Simulation summary

| crystal | symmetry | case | theory | result |
|---|---|---|---|---|
| GeMoO4 | I41md | - | MACE-MPA-0 (machine-learned potential) | Hill-averaged shear modulus G_H 82.90 GPa; E_Hill 218.4 GPa; elastic tensor component C11 358.6 GPa; elastic tensor component C12 52.36 GPa; elastic tensor component C13 148.8 GPa; elastic tensor component C33 416.0 GPa |
| Ag2AuCu | P4/mmm | - | DFT (r2SCAN) | bulk resistivity at room temperature 2.9 micro-ohm cm |
| TaAs | I41md | +3% shear strain between [001] and [110] | vdW-DF2 | E_strain 3.569 meV/atom; σ_shear 2.046 GPa |
| ZnSr3O | Pm-3m | - | SevenNet-0 (machine-learned potential) | polycrystalline longitudinal elastic wave velocity v_l 4.020 km/s; S-wave velocity of the polycrystalline material 2.156 km/s; Debye temperature derived from elastic moduli 236.8 K |